crystal & case & method & remark & electron affinity χ [eV] \\
\hline
ordered HfS₀.₅Se₁.₅ & 2D sheet, biaxial strain ε∥ = +6% & GGA-PBE & - & 4.87 \\
SnCdSe₂ & 2D sheet & HSE06@PBE & doubtful & 3.79 \\
Sn₃PbS₂Se₂ & 2D sheet, biaxial strain ε∥ = -0.75% & PBE0@PBE & doubtful & 2.74 \\
HfSn₂S₅Se & 2D sheet & GGA-PBE & - & 5.49 \\
BiVBr₆ & 2D sheet, uniaxial ε = +2% along the shortest lattice translation & GGA-PBE & - & 5.74 \\
MoO3 & sheet, +0.8% biaxial strain in its plane & TPSS & - & 6.51 \\
W3S5Se & sheet, +1.5% uniaxial strain along a shortest lattice vector & GGA-PBEsol & doubtful & 3.70 \\
Sb₂S₃ & 2D sheet, in-plane uniaxial ε = +2%, ⊥ shortest lattice translation, other dimensions kept constant & HSE06 & - & 3.93 \\
LaLuGeI2 & sheet & GGA-PBE & doubtful & 4.26 \\
MgNiClBr3 & sheet & HSE03 & - & 4.14 \\
ordered W₀.₅Mo₀.₅S₂ & 2D sheet & HSE06@PBE & - & 3.73 \\
Mo2S3Se & sheet, +1.2% biaxial strain in its plane & LDA & doubtful & 4.89 \\
Zr₃SSe₅ & 2D sheet & LDA & doubtful & 5.38 \\
CaHCl & 2D sheet & GGA-PBE & - & 2.69 \\
PtSSe & 2D sheet, biaxial strain ε∥ = -3% & r²SCAN & - & 4.41 \\
Hf₃S₄Se₂ & 2D sheet & r²SCAN & doubtful & 4.93 \\
As2Te3 & sheet, +1.2% biaxial strain in its plane & r²SCAN & - & 4.37 \\
PbSe & 2D sheet, biaxial strain ε∥ = -2% & LDA & - & 3.40 \\
CrPS4 & sheet, +1% biaxial strain in its plane & rVV10 & - & 5.14 \\
MoSe₂ & 2D sheet, in the unit cell of MoS₂ & GGA-PBEsol & - & 3.82 \\
GeBiInSe4 & sheet & r²SCAN & - & 4.99 \\
BiInSe₂Te & 2D sheet, biaxial strain ε∥ = -1% & revPBE+D3 & doubtful & 4.71 \\
CaBr₂ & 2D sheet & PBE0@PBE & - & 1.61 \\
SnSe₂ & 2D sheet & LDA & - & 5.43 \\